Calculated properties

Within LC-ωPBE-D3(BJ)/SMD//B3LYP-D4, the aqueous-phase attack of the H2F3⁻ ion that cleaves the Si–N bond of Si(NHSiH3)F2-NHSiH3 (a cluster representing silicon nitride) (with 3 extra explicit water molecules and 1 M etchant, via an associative route) (remark: this method missed its lab check; no saddle was found, so a constrained structure stands in for it) is found to have a Gibbs free energy of the fifth transition state (Si–N bond cleavage) relative to the separated reactants at 25 °C of -20.3 kJ mol⁻¹. Within ωB97M-V/C-PCM//B3LYP-D4, the aqueous cleavage of the Si-N bond of SiF3-NHSiH3 (a cluster model of silicon nitride) by water (2 further explicit waters, in pure water, associative path) (remark: this method missed its lab check; no saddle was found, so a constrained structure stands in for it) is found to have a Gibbs free energy of the fifth transition state (Si–N bond cleavage) relative to the separated reactants at 25 °C of -6.4 kJ mol⁻¹.